Task: estimate the r2SCAN+rVV10 result for the reaction Ge-H* + InMe3 → Ge-Me* + InHMe2 (ligand's swap with surface hydrogen) on 2×1-reconstructed Ge(100) with each dimer atom terminated by one H (periodic surface cell, 1.28 nm²).
Answer: zero-point correction to Ea from the adsorbed state -0.01 eV, ZPE(TS) − ZPE(separated reactants) 0.03 eV, zero-point energy correction to the adsorption energy before reaction 0.03 eV and ZPE(separated products) − ZPE(separated reactants) -0.01 eV

Task: estimate the r2SCAN+rVV10 result for the etch step (*Ge)(*Si)(*SiCl)GeCl + Cl(g) → (*Ge)(*SiCl)GeCl2 + *Si• (Cl• breaking the Ge-Si back bond, from the Ge side) on Cl-terminated Si₀.₅Ge₀.₅(100)-(2×1) surface with one Cl per dimer atom (at a site where one Ge atom starts bonded to Cl at 2.16, Si at 2.41, Si at 2.47, Ge at 2.44 Å, 1.22 nm² cell) (remark: one random arrangement of the alloy; other bonds change too; the saddle may be that of another motion).
Answer: zero-point correction to the activation barrier (from an intermediate) -0.02 eV

Q: What does r2SCAN+rVV10 give for the reaction H2S(g) → SH* + H* (dissociative adsorption; SH goes to the Ga atom and H to the As atom) at two bonded surface atoms (bare Ga and bare As) on (2×2) reconstruction of clean GaAs(111)A (periodic surface cell, 1.66 nm²)?
A: The zero-point correction to Ea from the adsorbed state is -0.09 eV, the ZPE(TS) − ZPE(separated reactants) is -0.02 eV, the zero-point energy correction to the adsorption energy before reaction is 0.07 eV and the change in the product's energy relative to the separated reactants on including ZPE is 0.03 eV.

Q: What does r2SCAN+rVV10 give for the reaction O-H* + O-GaMe2* → (O)2GaMe* + CH4 (later ligand exchange; following O-H* + GaMe3 → O-GaMe2* + CH4; the grafted Ga is bonded to two O of the surface) on hydroxylated m-HfO₂(001) (7.6 bridging OH nm⁻²) (slab area 1.06 nm² per cell)?
A: The zero-point correction to the activation barrier is -0.10 eV.

Q: What does r2SCAN+rVV10 give for the ligand transfer F* + SiBr4 → Br* + SiFBr3, which hands Br to a top Hf atom (originally bonded to 6 F) on (100) surface of HfF₄ (1.52 nm^2 surface supercell)?
A: The zero-point vibrational energy correction to the barrier from the adsorbed state is 0.00 eV, the ΔZPE of the transition state relative to the separated reactants is 0.02 eV and the zero-point correction to the adsorption energy before reaction is 0.02 eV.

Task: estimate the r2SCAN+rVV10 result for the reaction PH2C(CH3)3(g) → PHC(CH3)3* + H* (dissociative adsorption) at two atoms of one trimer (bare As and bare As) on clean InAs(111)B-(2×2) surface (periodic surface cell, 1.92 nm²).
Answer: zero-point correction to Ea from the adsorbed state -0.04 eV, ZPE(TS) − ZPE(separated reactants) -0.03 eV, zero-point energy correction to the adsorption energy before reaction 0.01 eV and change in the product's energy relative to the separated reactants on including ZPE -0.02 eV

Q: What does r2SCAN+rVV10 give for the reaction La-O-H* + Sn(NMe2)4 → La-O-Sn(NMe2)3* + HNMe2 (next cycle's ligand exchange; following O-H* + LaCp3 → O-La(C5H5)2* + CpH and then O-La(C5H5)2* + H2O → O-La(C5H5)(OH)* + CpH and then O-La(C5H5)(OH)* + H2O → O-La(OH)2* + CpH; the grafted La is bonded to two O and two OH of the surface) on α-cristobalite SiO2(101) with 4.9 single silanols per nm² (1.63 nm² cell) (remark: the reference surface relaxed to a lower form; the starting fragment isn't quite the equation's)?
A: The ΔE_ZPE for the forward barrier from the adsorbed state is -0.08 eV, the ΔZPE (separated reactants → transition state) is -0.08 eV, the zero-point energy correction to the adsorption energy before reaction is 0.00 eV and the ZPE contribution to ΔE_rxn (separated products relative to separated reactants) is -0.03 eV.

Task: estimate the r2SCAN+rVV10 result for the reaction N2H4 → NHNH2* + H* (dissociative adsorption) on clean rutile TiO₂(110) (periodic surface cell, 1.15 nm²) (remark: sensitive to the slab's thickness).
Answer: zero-point correction to Ea from the adsorbed state -0.16 eV, ZPE(TS) − ZPE(separated reactants) -0.04 eV, zero-point energy correction to the adsorption energy before reaction 0.12 eV and change in the product's energy relative to the separated reactants on including ZPE 0.04 eV

Task: estimate the r2SCAN+rVV10 result for the etch step (*Si)3CH + H(g) → (*Si)2CH2 + *Si• (H• breaking the C-Si back bond, from the C side) on SiC (4H polytype, (0001̄) surface, each top C singly H-terminated) (supercell cross-section 0.98 nm²) (remark: on the hexagonally stacked one of this polytype's two terraces).
Answer: ZPE(TS) − ZPE(adsorbed reactant) 0.02 eV, ΔZPE (separated reactants → TS) 0.05 eV, ZPE correction to the reactant adsorption energy 0.02 eV and zero-point term in the energy of reaction, referenced to the separated reactants 0.27 eV

Task: estimate the r2SCAN+rVV10 result for the etch step *Al + *OH + HCl(g) + H2O(g) → *Al-Cl + H2O(g) + H2O(g) (HCl turning OH into H2O, with H2O as the proton's relay) on OH- and H-covered (101̄0) face of AlN (one OH on each topmost aluminum, one H on each topmost nitrogen) (supercell cross-section 0.93 nm²) (remark: the saddle covers only a later part of the step; the surface is metastable, as it has a lower form).
Answer: zero-point correction to the activation barrier (from an intermediate) 0.03 eV and ΔZPE (separated reactants → TS) 0.23 eV

Task: estimate the r2SCAN+rVV10 result for the ligand transfer F* + CH3COCl → Cl* + CH3COF, which hands Cl to a top Zn atom (originally bonded to 4 F and 1 O) on fluorinated (101̄0)-oriented wurtzite ZnO, fluorine areal density 11.9×10¹⁴ cm⁻² (1.34 nm^2 surface supercell) (remark: other bonds change too; the surface is metastable, as it has a lower form).
Answer: zero-point vibrational energy correction to the barrier from the adsorbed state -0.04 eV and zero-point correction to the adsorption energy before reaction 0.03 eV

Task: estimate the r2SCAN+rVV10 result for the reaction H* + H* → H2(g) (recombinative desorption) at two neighbouring top atoms (N-H and N-H) on InN(0001̄):H (3/4 ML H, 1.30 nm² supercell).
Answer: zero-point correction to the activation barrier -0.36 eV and ΔE_ZPE of the reaction, with the products at infinite separation -0.36 eV

Q: What does r2SCAN+rVV10 give for the reaction B(C2H5)3(g) + H* → B(C2H5)2* + C2H6(g) (exchange with a surface group; the molecule's C atom bonds to the surface group's H atom, and the rest of the molecule stays on the surface) at a surface N atom on GaN(0001̄):H (3/4 ML H, 1.05 nm² supercell)?
A: The zero-point correction to Ea from the adsorbed state is -0.09 eV, the ZPE(TS) − ZPE(separated reactants) is -0.11 eV, the zero-point energy correction to the adsorption energy before reaction is -0.02 eV and the ZPE(separated products) − ZPE(separated reactants) is -0.03 eV.

Task: estimate the r2SCAN+rVV10 result for the reaction TiCl2* → TiCl* + Cl* (further dissociation; following TiCl4 → TiCl3* + Cl* and then TiCl3* → TiCl2* + Cl*; the grafted Ti is bonded to four W of the surface) on clean W(110) (periodic surface cell, 1.13 nm²).
Answer: zero-point correction to the activation barrier -0.01 eV and change in the calculated reaction energy on including ZPE 0.00 eV

Task: estimate the r2SCAN+rVV10 result for the etch step (*Si)2(*SiF)Si• + SF4(g) → (*Si)2(*SiF)SiF + SF3(g) (the dangling bond taking F from SF4) on dimerized Si(100)-(2×1) with one terminal Si-F bond per dimer atom (supercell cross-section 1.18 nm²).
Answer: ZPE(TS) − ZPE(adsorbed reactant) -0.03 eV, ΔZPE (separated reactants → TS) -0.02 eV and ZPE correction to the reactant adsorption energy 0.01 eV

Q: What does r2SCAN+rVV10 give for the etch step (*N)2(*NH)SiF + HCl(g) + NH3(g) → (*N)2SiClF···*NH2 + NH3(g) (HCl adding across the Si-N back bond (to *NH), with NH3 as the proton's relay) on β-Si3N4(0001) with 6.0 NH2 and 6.0 NH per nm² (1.50 nm² cell) (remark: a proton is already shared or passed in the adsorbed state; the saddle covers only a later part of the step)?
A: The ZPE(TS) − ZPE(adsorbed reactant) is -0.10 eV.

Task: estimate the r2SCAN+rVV10 result for the reaction O-H* + SnCl4 → O-SnCl3* + HCl (first ligand exchange) on α-Al₂O₃(0001) hydroxylated to 15.3 bridging OH/nm² (slab area 1.37 nm² per cell).
Answer: ΔE_ZPE for the forward barrier from the adsorbed state -0.11 eV, ΔZPE (separated reactants → transition state) -0.09 eV, zero-point energy correction to the adsorption energy before reaction 0.02 eV and ZPE contribution to ΔE_rxn (separated products relative to separated reactants) -0.12 eV

Task: estimate the r2SCAN+rVV10 result for the etch step CHF3(g) → CF2 (near the surface, with no covalent bond to it) + F (on 1 C) + H (on 1 C) (CHF3 breaking its C-F bond) on bare diamond(100)-(2×1) with unbuckled dimers (supercell cross-section 1.01 nm²) (remark: other bonds change too; r2SCAN+rVV10's magnetism here may be an artefact).
Answer: ZPE(TS) − ZPE(adsorbed reactant) -0.15 eV and ΔZPE (separated reactants → TS) -0.12 eV

Q: What does r2SCAN+rVV10 give for the reaction O-H* + O-TiCl3* → (O)2TiCl2* + HCl (later ligand exchange; following O-H* + TiCl4 → O-TiCl3* + HCl; the grafted Ti is bonded to one O and one OH of the surface) on amorphous InGaZnO4 with 6.9 OH per nm² (1.16 nm² cell) (remark: one patch of a glass that a learned potential made)?
A: The zero-point correction to the activation barrier is -0.08 eV and the zero-point contribution to the reaction energy, products at infinite separation is -0.15 eV.

Q: What does r2SCAN+rVV10 give for the ligand transfer F* + SiFCl3 → Cl* + SiF2Cl2, which hands Cl to a top Li atom (originally bonded to 5 F) on (100) surface of LiF (1.18 nm^2 surface supercell) (remark: the saddle may be that of another motion)?
A: The zero-point vibrational energy correction to the barrier from the adsorbed state is 0.02 eV and the ΔZPE of the transition state relative to the separated reactants is 0.03 eV.

Task: estimate the r2SCAN+rVV10 result for the reaction H* + Br* → HBr(g) (recombinative desorption) at the two atoms of one dimer (Ge-H and Sn-Br) on otherwise adsorbate-free Ge(001)-(2×1) (periodic surface cell, 2.56 nm²) (remark: other bonds change too; the saddle covers only part of the step; the saddle may be that of another motion).
Answer: zero-point correction to the activation barrier -0.05 eV

Q: What does r2SCAN+rVV10 give for the reaction O-SnCl3* + H2O → O-SnCl2(OH)* + HCl (co-reactant's ligand exchange; following O-H* + SnCl4 → O-SnCl3* + HCl; the grafted Sn is bonded to one O and one OH of the surface) on hydroxylated rutile SnO2(110), with 4.7 terminal OH and 4.7 bridging OH per nm² (1.29 nm² cell) (remark: sensitive to the slab's thickness)?
A: The zero-point correction to Ea from the adsorbed state is -0.15 eV, the ZPE(TS) − ZPE(separated reactants) is -0.02 eV, the zero-point energy correction to the adsorption energy before reaction is 0.13 eV and the ZPE(separated products) − ZPE(separated reactants) is -0.05 eV.

Q: What does r2SCAN+rVV10 give for the reaction C5H5* → C5H4* + H* (ligand's decomposition on a metal; following CpH → C5H5* + H) on clean Cu(111) (periodic surface cell, 0.88 nm²)?
A: The zero-point correction to the activation barrier is -0.20 eV and the change in the calculated reaction energy on including ZPE is -0.15 eV.

Q: What does r2SCAN+rVV10 give for the ligand transfer F* + SOCl2 → Cl* + SOFCl, which hands Cl to a top Mg atom (originally bonded to 5 F) on MgF2(110) (1.58 nm² cell)?
A: The zero-point vibrational energy correction to the barrier from the adsorbed state is -0.03 eV, the ΔZPE of the transition state relative to the separated reactants is 0.01 eV and the zero-point correction to the adsorption energy before reaction is 0.03 eV.